N2O3Rb2SSe2 (Pm) (+1.6% (001) biaxial strain, out-of-plane dimension fixed) was studied in DFT-PBEsol (remark: doubtful), where its hole conductivity effective mass (directional harmonic mean) equals 3.237 m₀.